DFT results

2H-aluminum nitride, defect pair of a beryllium dopant on an aluminum site and a missing aluminum atom, lowest-energy configuration for each charge state
functional: DD-r2SCAN
remark: the spin is unsure; its two charges lie on unlike sites or axes; not checked against measurements
acceptor level (-/0) above E_v: 2.10 eV
pressure dependence of the (0/-1) level above E_V, d(E_T − E_V)/dP: -11 meV/GPa
∂(E_CBM − ε(0/-1))/∂P: 55 meV/GPa

single-atom Ni adsorbate on free-standing puckered SnSe monolayer
functional: rev-vdW-DF2
remark: the same atoms are lower as another defect; an unsure charge correction; such values missed their lab check
double donor level (+/2+) above E_v: -0.14 eV
double donor level (+/2+) below E_c: 1.15 eV
(+2/+1) charge transition level relative to the vacuum level: -4.68 eV

hexagonal La2O3 [P-3m1], Sn on La's site, net spin 1 μB at charge 0 and 0 μB at charge -1
functional: DFT (r2SCAN)
remark: one charge is never the lowest (negative U); this method missed its lab check
acceptor level (-/0) above E_v: 2.01 eV
acceptor level (-/0) below E_c: 2.21 eV

zincblende gallium arsenide [F-43m, no. 216], defect pair of a magnesium dopant on a gallium site and a missing arsenic atom, lowest-energy configuration for each charge state
functional: hybrid DFT (HSE06)
acceptor level (-/0) above E_v: 1.07 eV
pressure dependence of the (0/-1) level above E_V, d(E_T − E_V)/dP: -54 meV/GPa
∂(E_CBM − ε(0/-1))/∂P: 171 meV/GPa

added Rh atom in a-Hf2Si2O5N2, averaged over cells with only the lowest-energy site of each counted
functional: PBEsol on r2SCAN geometries
remark: not checked against measurements; a learned potential made the glass; charge or spin leaves the guest in some cells; this method may prefer other sites
transition level (+/3+) above E_v: 0.75 eV

monoclinic hafnium oxide, defect pair of a fluorine dopant on an oxygen site and a zirconium dopant on a hafnium site, lowest-energy configuration for each charge state
functional: DD-r2SCAN
remark: its two charges lie on unlike sites or axes; not checked against measurements
acceptor level (-/0) above E_v: 6.24 eV
pressure dependence of the (0/-1) level above E_V, d(E_T − E_V)/dP: 17 meV/GPa
∂(E_CBM − ε(0/-1))/∂P: -9 meV/GPa

cubic indium oxide, defect pair of a zirconium dopant on an indium site and interstitial oxygen, lowest-energy configuration for each charge state
functional: hybrid DFT (HSE06)
remark: not checked against measurements
transition level (-/+) above E_v: 2.08 eV
pressure dependence of the (+1/-1) level above E_V, d(E_T − E_V)/dP: 0 meV/GPa
∂(E_CBM − ε(+1/-1))/∂P: 37 meV/GPa

YAG (YAG) [Ia-3d, no. 230], scandium dopant on an yttrium site
functional: r2SCAN with HSE06 band edges + a polaron self-interaction correction
remark: less sure for a partly filled d or f shell; the host's gap may be too narrow
donor level (0/+) above E_v: 0.93 eV
donor level (0/+) below E_c: 5.33 eV

monoclinic ZrO2 [P21/c], vanadium (V, which isn't a vacancy) on Zr's site, in its lowest form at each charge
functional: hybrid DFT (HSE06)
remark: not checked against measurements
acceptor level (-/0) above E_v: 2.49 eV
pressure dependence of the (0/-1) level above E_V, d(E_T − E_V)/dP: 3 meV/GPa
∂(E_CBM − ε(0/-1))/∂P: -6 meV/GPa

rhombohedral lanthanum aluminate, antimony dopant on an aluminum site, M_tot = 1 μ_B at q = +1, M_tot = 0 μ_B at q = 0
functional: HISS
remark: one charge is never the lowest (negative U); this method missed its lab check
donor level (0/+) above E_v: 4.48 eV
donor level (0/+) below E_c: 1.68 eV

Cu2O [Pn-3m], Mg on Cu's site, net spin 1 μB at charge 0 and 0 μB at charge -1, in a metastable form at charge 0
functional: HISS
remark: this method missed its lab check
acceptor level (-/0) above E_v: 2.14 eV
acceptor level (-/0) below E_c: 0.71 eV

ordered Ga0.5Al0.5Sb [P-4m2, no. 115], rhenium dopant on a gallium site, alloy with ordered site occupancies
functional: DD-RSH-CAM
remark: spin-orbit coupling matters here, and is left out; less sure for a partly filled d or f shell
donor level (0/+) above E_v: 0.13 eV
donor level (0/+) below E_c: 1.03 eV